Crystal	System	Functional	Remark	Result
diffusion of the interstitial C along the Σ3 (112)[1-10] symmetric tilt grain boundary in CsCl-type NiAl	-	DFT-PBEsol	not checked against measurements	E_segr vs the same defect in bulk NiAl (<0 = bound) -1.15 eV
indium on the hafnium site near the interface of a-HfO₂ on a-InGaZn₄O₇	a-HfO₂ side, 0.7 Å from interface 1, site with 5 O nearest neighbors	HISS	one site in one model; the same calculation in HSE06 missed its lab check	effective correlation energy U (negative for negative-U behavior), charge state 0 -0.24 eV
amorphous In₂O₃ (a-In₂O₃)	O atom (bonded to 4 In; 3.10 Å from the defect) at interstitial H (charge -1; as a hydroxyl; nearest metals In at 2.6 Å, In at 2.7 Å, In at 3.0 Å, In at 3.1 Å and In at 3.2 Å)	HSE06 on r2SCAN geometries	such values missed their lab check; a learned potential made the glass; it may ionize in a larger cell; metals trap two of the electrons, and in HSE06 such forms are almost never as stable as charge +1; includes a lasting rearrangement of the glass	electric quadrupole coupling constant C_Q of the O-17 nucleus 2.46 MHz
gaseous AlMe(AsH3)	name: (arsine)(methyl)aluminium	PBE0-D3(BJ)//ωB97X-D3(BJ)	not checked against measurements	vertical IP 7.06 eV; adiabatic ionisation energy 6.59 eV